Computed values

[RPBE//r2SCAN+rVV10] amorphous SiO2 with 4.1 OH per nm², etch step (*O)SiCl3 + HCl(g) → *OH + SiCl4(g) (HCl breaking the last Si-O back bond; once the site has reacted with 2 HCl), at the Si that starts bonded to O at 1.61, Cl at 2.01, Cl at 2.03 and Cl at 2.04 Å, whose 1.61 Å bond breaks, 1.45 nm² cell (remark: not checked against measurements; one patch of a glass that a learned potential made; one site of one small amorphous model; the surface is metastable, as it has a lower form): adsorption energy of the pre-reaction complex (negative if exothermic) = 0.15 eV, net energy change from isolated reactants to isolated products = -0.12 eV
[HSE06-D3(BJ)//r2SCAN+rVV10] Si(100) 2×1 with both atoms of every dimer bearing one Cl, etch step Cl(g) → Cl (on its neighbour Si), with none of the surface's bonds parted (the first reaction of Cl• near the Si-Si back bond of (*Si)2(*SiCl)SiCl; doped with As; As in place of a subsurface Si, two bonds from the site), simulation cell with a 1.18 nm² cross-section parallel to the surface (remark: not checked against measurements; without the halogen atom's spin-orbit coupling): adsorption energy of the unreacted molecule (negative = exothermic) = -0.56 eV
[ωB97M-V//r2SCAN+rVV10] Ge(111) whose top-layer Ge atoms each carry one H, etch step (*Ge)3GeBr + HF(g) → (*Ge)2GeBrF + *GeH (HF breaking the Ge-Ge back bond), simulation cell with a 1.25 nm² cross-section parallel to the surface (remark: not checked against measurements): adsorption energy of the unreacted molecule (negative = exothermic) = -0.25 eV, reaction energy from the separated reactants to the product = 0.65 eV
[r2SCAN+rVV10] β-Si3N4(0001) (θ_F = 6.0 nm⁻², θ_NH = 6.0 nm⁻²), ligand transfer F* + AlCl(CH3)2 → Cl* + AlF(CH3)2, which hands Cl to a top Si atom (originally bonded to 3 N and 1 F), simulation cell with a 1.50 nm² cross-section parallel to the surface (remark: not checked against measurements): adsorption energy of the unreacted molecule (negative = exothermic) = -0.90 eV, energy of reaction between the separated reactants and the separated products = 0.44 eV